DFT results

Within r2SCAN+rVV10//rev-vdW-DF2, the reaction SiClI3* → SiI3* + Cl* on Si-terminated hexagonal MoSi2(10-11) (remark: not checked against measurements; the surface itself rearranges; an adsorbate has partly split) is found to have a reaction energy with each species adsorbed separately of -1.58 eV.